Simulation summary

Within r²SCAN, the La-Mg-Cu compound LaMg8Cu4 (No. 139) is found to have an occupation n_5d per La atom of 3.3, a DOS-weighted average of E − EF over occupied La 5d states of -1.39 eV, an occupation n_4f per La atom of 0.1, a DOS-weighted average of E − EF over occupied La 4f states of -1.27 eV, an occupation n_3d per Cu atom of 9.8 and a DOS-weighted average of E − EF over occupied Cu 3d states of -2.97 eV.

Within r2SCAN+U, NaCrSi2O6 (C2/c) is found to have an occupation n_3d per Cr atom of 4.0, a normalized first moment of the occupied Cr 3d projected density of states about the VBM of -2.17 eV, an occupation n_3p per Si atom of 0.9, a normalized first moment of the occupied Si 3p projected density of states about the VBM of -5.43 eV, an occupation n_2p per O atom of 5.2 and a normalized first moment of the occupied O 2p projected density of states about the VBM of -3.66 eV.

NaBaYWO6 (F-43m) was studied in r²SCAN, where its occupation n_2p per O atom equals 5.0 and its normalized first moment of the occupied O 2p projected density of states about the VBM equals -2.01 eV.

cesium thallium protactinium bromide (Cs2TlPaBr8) (No. 10) was studied in r2SCAN+rVV10, where its occupation n_5p per Cs atom equals 6.0, its normalized first moment of the occupied Cs 5p projected density of states about the VBM equals -7.60 eV, its occupation n_6s per Tl atom equals 2.0, its normalized first moment of the occupied Tl 6s projected density of states about the VBM equals -3.66 eV, its occupation n_6p per Tl atom equals 0.8 and its occupation n_6d per Pa atom equals 2.6.

sodium cadmium platinum oxide (Na2CdPtO4) (No. 10) was studied in r²SCAN, where its occupation n_4d per Cd atom equals 9.9, its normalized first moment of the occupied Cd 4d projected density of states about the VBM equals -7.28 eV, its occupation n_5d per Pt atom equals 7.7, its normalized first moment of the occupied Pt 5d projected density of states about the VBM equals -4.10 eV, its occupation n_2p per O atom equals 5.1 and its normalized first moment of the occupied O 2p projected density of states about the VBM equals -3.49 eV.

scandium indium sulfide (Sc8InS4) (No. 87) was studied in r²SCAN, where its occupation n_3d per Sc atom equals 1.9, its DOS-weighted average of E − EF over occupied Sc 3d states equals -1.97 eV, its occupation n_5s per In atom equals 1.3, its DOS-weighted average of E − EF over occupied In 5s states equals -5.65 eV, its occupation n_5p per In atom equals 2.7 and its DOS-weighted average of E − EF over occupied In 5p states equals -1.88 eV.

Within r2SCAN+rVV10, C22H40N6NiO2 (No. 2) is found to have an occupation n_2p per C atom of 2.8, a normalized first moment of the occupied C 2p projected density of states about the VBM of -6.13 eV, an occupation n_2p per O atom of 4.7 and a normalized first moment of the occupied O 2p projected density of states about the VBM of -5.14 eV.

Within r²SCAN, RbBa2(N3)5 (P2/c) is found to have an occupation n_4p per Rb atom of 6.0, a normalized first moment of the occupied Rb 4p projected density of states about the VBM of -9.75 eV, an occupation n_5p per Ba atom of 6.0, a normalized first moment of the occupied Ba 5p projected density of states about the VBM of -11.31 eV, an occupation n_2p per N atom of 3.3 and a normalized first moment of the occupied N 2p projected density of states about the VBM of -4.13 eV.

Within r²SCAN, the La-Y-Ru-Pd compound LaYRuPd (No. 216) is found to have an occupation n_4d per Ru atom of 7.5, a DOS-weighted average of E − EF over occupied Ru 4d states of -1.40 eV, an occupation n_4d per Pd atom of 9.2 and a DOS-weighted average of E − EF over occupied Pd 4d states of -3.21 eV.

Within r²SCAN, the Sc-Co-Zn compound Sc6CoZn5 (No. 65) is found to have an occupation n_3d per Sc atom of 2.1, a DOS-weighted average of E − EF over occupied Sc 3d states of -1.59 eV, an occupation n_3d per Co atom of 7.8, a DOS-weighted average of E − EF over occupied Co 3d states of -2.05 eV, an occupation n_3d per Zn atom of 9.9 and a DOS-weighted average of E − EF over occupied Zn 3d states of -7.24 eV.

Tl2SnCl6 (Fm-3m) was studied in r2SCAN+rVV10, where its occupation n_3p per Cl atom equals 5.4 and its normalized first moment of the occupied Cl 3p projected density of states about the VBM equals -1.38 eV.

Within r²SCAN, Lu6Zn23 (Fm-3m) is found to have an occupation n_5d per Lu atom of 2.9, a DOS-weighted average of E − EF over occupied Lu 5d states of -2.26 eV, an occupation n_4f per Lu atom of 14, a DOS-weighted average of E − EF over occupied Lu 4f states of -5.14 eV, an occupation n_3d per Zn atom of 10 and a DOS-weighted average of E − EF over occupied Zn 3d states of -7.76 eV.

Within r2SCAN+rVV10, Yb2S3 (Ia-3) is found to have an occupation n_5d per Yb atom of 1.9, an occupation n_4f per Yb atom of 13.3, a DOS-weighted average of E − EF over occupied Yb 4f states of -1.59 eV, an occupation n_3p per S atom of 4.6 and a DOS-weighted average of E − EF over occupied S 3p states of -1.87 eV.

Within r²SCAN, V6AuAs (Pm-3) is found to have an occupation n_4p per As atom of 3.9 and a DOS-weighted average of E − EF over occupied As 4p states of -4.83 eV.

Cd2OSe (No. 36) was studied in r²SCAN, where its occupation n_4d per Cd atom equals 9.9, its DOS-weighted average of E − EF over occupied Cd 4d states equals -7.93 eV, its occupation n_2p per O atom equals 5.3, its DOS-weighted average of E − EF over occupied O 2p states equals -2.91 eV, its occupation n_4p per Se atom equals 5.2 and its DOS-weighted average of E − EF over occupied Se 4p states equals -2.21 eV.

MgZr2Ru5Si2 (P4/mbm) was studied in r²SCAN, where its occupation n_4d per Zr atom equals 2.8, its DOS-weighted average of E − EF over occupied Zr 4d states equals -2.38 eV, its occupation n_4d per Ru atom equals 7.6, its DOS-weighted average of E − EF over occupied Ru 4d states equals -2.33 eV, its occupation n_3p per Si atom equals 2.6 and its DOS-weighted average of E − EF over occupied Si 3p states equals -4.32 eV.

Within r²SCAN, TiCrB4 (P6/mmm) is found to have an occupation n_3d per Ti atom of 2.9, a DOS-weighted average of E − EF over occupied Ti 3d states of -3.29 eV, an occupation n_3d per Cr atom of 5.0, a DOS-weighted average of E − EF over occupied Cr 3d states of -2.64 eV, an occupation n_2p per B atom of 2.6 and a DOS-weighted average of E − EF over occupied B 2p states of -5.49 eV.

Within r²SCAN, ScVRh2Sb2 (Pmn21) is found to have an occupation n_5s per Sb atom of 1.5, a normalized first moment of the occupied Sb 5s projected density of states about the VBM of -10.13 eV, an occupation n_5p per Sb atom of 3.6 and a normalized first moment of the occupied Sb 5p projected density of states about the VBM of -3.50 eV.

Within r2SCAN+rVV10, Sb3As (No. 166) is found to have an occupation n_5s per Sb atom of 1.8, a DOS-weighted average of E − EF over occupied Sb 5s states of -9.20 eV, an occupation n_5p per Sb atom of 3.1, a DOS-weighted average of E − EF over occupied Sb 5p states of -3.44 eV, an occupation n_4s per As atom of 1.8 and a DOS-weighted average of E − EF over occupied As 4s states of -10.85 eV.

C4H4N6O7 (No. 2) was studied in r2SCAN+rVV10, where its occupation n_2p per N atom equals 2.3 and its normalized first moment of the occupied N 2p projected density of states about the VBM equals -5.78 eV.

bismuth tin telluride (BiSn3Te6) (No. 11) was studied in r2SCAN+rVV10, where its occupation n_6s per Bi atom equals 2.0, its DOS-weighted average of E − EF over occupied Bi 6s states equals -10.97 eV, its occupation n_6p per Bi atom equals 2.6, its occupation n_5s per Sn atom equals 1.7, its DOS-weighted average of E − EF over occupied Sn 5s states equals -6.85 eV and its occupation n_5p per Sn atom equals 2.1.

lanthanum indium silicide (La6InSi2) (No. 71) was studied in r²SCAN, where its occupation n_5p per In atom equals 2.3, its DOS-weighted average of E − EF over occupied In 5p states equals -1.14 eV, its occupation n_3p per Si atom equals 2.8 and its DOS-weighted average of E − EF over occupied Si 3p states equals -2.14 eV.

Within r²SCAN, rhodium titanium ruthenium selenide (RhTiRuSe4) (No. 8) is found to have an occupation n_4p per Se atom of 4.3 and a DOS-weighted average of E − EF over occupied Se 4p states of -4.45 eV.

Within r²SCAN, chromium cobalt phosphide (CrCoP2) (No. 31) is found to have an occupation n_3d per Cr atom of 5.2, a DOS-weighted average of E − EF over occupied Cr 3d states of -2.78 eV, an occupation n_3d per Co atom of 7.9, a DOS-weighted average of E − EF over occupied Co 3d states of -2.39 eV, an occupation n_3p per P atom of 3.6 and a DOS-weighted average of E − EF over occupied P 3p states of -4.83 eV.

potassium thallium niobium oxide (K2TlNbO4) (No. 42) was studied in r²SCAN, where its occupation n_4d per Nb atom equals 2.7, its normalized first moment of the occupied Nb 4d projected density of states about the VBM equals -3.02 eV, its occupation n_2p per O atom equals 4.9 and its normalized first moment of the occupied O 2p projected density of states about the VBM equals -1.92 eV.

Within r²SCAN, Ti5WIn2 (I4/mmm) is found to have an occupation n_5p per In atom of 2.6 and a DOS-weighted average of E − EF over occupied In 5p states of -2.67 eV.

Within r2SCAN+rVV10, barium magnesium bismuth hydride (BaMgBiH) (No. 156) is found to have an occupation n_5p per Ba atom of 6.0, a normalized first moment of the occupied Ba 5p projected density of states about the VBM of -13.12 eV, an occupation n_6s per Bi atom of 1.8, a normalized first moment of the occupied Bi 6s projected density of states about the VBM of -9.81 eV, an occupation n_6p per Bi atom of 5.0 and a normalized first moment of the occupied Bi 6p projected density of states about the VBM of -1.13 eV.

Within r²SCAN, the Ca-Mg-Zn compound Ca5MgZn2 (No. 140) is found to have an occupation n_3d per Zn atom of 10 and a DOS-weighted average of E − EF over occupied Zn 3d states of -7.31 eV.

Within r²SCAN, ruthenium hafnium silicide (Ru2HfSi) (No. 225) is found to have an occupation n_4d per Ru atom of 7.5, a normalized first moment of the occupied Ru 4d projected density of states about the VBM of -3.18 eV, an occupation n_5d per Hf atom of 3.0, a normalized first moment of the occupied Hf 5d projected density of states about the VBM of -3.76 eV, an occupation n_3p per Si atom of 2.7 and a normalized first moment of the occupied Si 3p projected density of states about the VBM of -4.90 eV.

the La-Ag-Sn compound La5Ag2Sn (No. 140) was studied in r²SCAN, where its occupation n_5d per La atom equals 2.2, its DOS-weighted average of E − EF over occupied La 5d states equals -1.34 eV, its occupation n_4f per La atom equals 0.1, its DOS-weighted average of E − EF over occupied La 4f states equals -1.09 eV, its occupation n_4d per Ag atom equals 9.7 and its DOS-weighted average of E − EF over occupied Ag 4d states equals -5.18 eV.

Within r²SCAN, lanthanum ruthenium germanide (La2RuGe3) (No. 69) is found to have an occupation n_5d per La atom of 2.0, a DOS-weighted average of E − EF over occupied La 5d states of -2.26 eV, an occupation n_4f per La atom of 0.2, a DOS-weighted average of E − EF over occupied La 4f states of -1.34 eV, an occupation n_4d per Ru atom of 7.5 and a DOS-weighted average of E − EF over occupied Ru 4d states of -1.71 eV.

Within r²SCAN, iron germanide (Fe11Ge5) (No. 123) is found to have an occupation n_3d per Fe atom of 6.8, a DOS-weighted average of E − EF over occupied Fe 3d states of -2.86 eV, an occupation n_4s per Ge atom of 1.5, a DOS-weighted average of E − EF over occupied Ge 4s states of -9.78 eV, an occupation n_4p per Ge atom of 3.2 and a DOS-weighted average of E − EF over occupied Ge 4p states of -4.70 eV.